First-principles data

With r2SCAN ΔSCF on r2SCAN+rVV10 geometries, we obtain for an O atom (bonded to H and O, and to Hf of the surface; donating an H bond to F, donating an H bond to O; one of 2 alike) of intact adsorbed H2O2 on fluorinated monoclinic HfO2(001), with 7.6 bridging F per nm² (coverage 0.95 per nm²) (remark: not checked against measurements; one of several forms of this termination; the surface is metastable, as it has a lower form; less sure, as electrons probably drifted into a level that the hole pulls down) an O 1s XPS chemical shift vs. O bonded to both H and O in the free H₂O₂ molecule of -0.52 eV and a screening part of the O 1s BE shift vs. the O with H and O neighbors in gaseous H₂O₂ of -2.24 eV.
Calculations on the 90 O atoms in amorphous indium gallium zinc oxide with an atomic ratio of In:Ga:Zn = 5:1:6 (pristine, quenched model 7) with r2SCAN (remark: not checked against measurements; a learned potential made the glass) yield an initial-state O 1s XPS shift (std. dev. over atoms) of 0.32 eV, a min. O 1s ΔE_B (initial state, vs. mean) of -0.66 eV and a max. initial-state O 1s BE shift (vs. the mean of these O atoms) of 0.75 eV.
With r2SCAN+rVV10//rev-vdW-DF2, we obtain for the SiHI₂ adsorbate on a C54-type TiSi₂(111) slab with Si termination and 10.3 preadsorbed CH₃ per nm² (1.36 nm² of surface per periodic cell) (remark: the same calculation in rev-vdW-DF2 missed its lab check on clean surfaces; the surface itself rearranges; includes a transfer of charge that depends on the cell, and is probably overstated; the layer has a lower arrangement that the search missed; may include a further rebuilding of the surface; it binds differently on the clean surface) a ΔΔE_ads vs. clean surface (positive = weaker binding) of 1.64 eV.
Calculations on H abstraction from the hfac ligand, Ir(hfac)(CO)₂* → Ir(CF₃C(O)CC(CF₃)O)(CO)₂* + H*, on Zn-covered Ir(111) (15.5 nm⁻²) (1.61 nm² cell, hfac: hexafluoroacetylacetonate) with RPBE//rev-vdW-DF2 (remark: it binds differently on the clean surface) yield a TS energy shift, covered minus clean surface, gas-referenced of 2.52 eV.